First-principles data

At the DFT-r2SCAN level, YTiAu2Ge2 (space group P3m1) (cell parameters taken from YScAu2Ge2) shows a net magnetic moment μ of 0.20 μ_B/atom.

At the PBEsol+SOC level, VCo3Al2 (space group P4/mmm) shows a net magnetic moment μ of 0.36 μ_B/atom.

At the DFT-HSE06 level, CrAu3 (space group Pm-3m) (cell parameters taken from CrIr3) shows a net magnetic moment μ of 1.19 μ_B/atom.

At the PBEsol+SOC level, RuCo2Ag (space group P3m1) (under 3 GPa pressure) shows a net magnetic moment μ of 0.74 μ_B/atom.

According to optB88-vdW+U+SOC, manganese(II) telluride (space group Cmc21) has a net magnetic moment μ of 0.00 μ_B/atom.

According to DD-RSH-CAM, gadolinium pyrosilicate (space group C2/m) (biaxially strained by -0.75% in the (100) plane) has a net magnetic moment μ of 1.27 μ_B/atom.

According to DFT-r2SCAN, MoGaO3 (space group P21/m) (remark: not the ground state) has a net magnetic moment μ of 0.60 μ_B/atom.

At the AM05+U+SOC level, ZrMn2O6 (space group P-31m) (at 10 GPa) (remark: not the ground state) shows a net magnetic moment μ of 0.67 μ_B/atom.

At the DFT-PBEsol level, Ti2CuAl3 (space group R-3m) (biaxially strained by +1.5% in the (11-20) plane) shows a net magnetic moment μ of 0.07 μ_B/atom.

According to DFT-r2SCAN, full-Heusler ScCo2Sn (under 20 GPa pressure) has a net magnetic moment μ of 0.26 μ_B/atom. As measured, ScCo2Sn (Fm-3m) at ambient pressure has a saturation moment per atom of 0.255 μB (at 4.2 or 5 K).

At the WC level, La2Co2O3S2 (space group I4/mmm) (remark: not the ground state) shows a net magnetic moment μ of 0.64 μ_B/atom.

According to DFT (LDA), CrIr5 (space group Cmmm) has a net magnetic moment μ of 0.13 μ_B/atom.

At the DFT (LDA) level, VPd2Pt (space group P4/mmm) (biaxially strained by -0.8% in the (100) plane) shows a net magnetic moment μ of 0.30 μ_B/atom.

According to DFT-r2SCAN, ScCo2Pb (space group Fm-3m) has a net magnetic moment μ of 0.39 μ_B/atom.

At the r2SCAN+rVV10 level, LiFeHf2O6 (space group R3) (on the lattice of LiFeTi2O6) shows a net magnetic moment μ of 0.50 μ_B/atom.

At the DFT-r2SCAN level, ordered CuSn0.5Si0.5O3 (space group Pmm2) (+2.25% shear, axes [100] and [010]) (remark: not the ground state; doubtful: it relaxed to a cell whose proportions differ from the given one's by over 8%) shows a net magnetic moment μ of 0.20 μ_B/atom.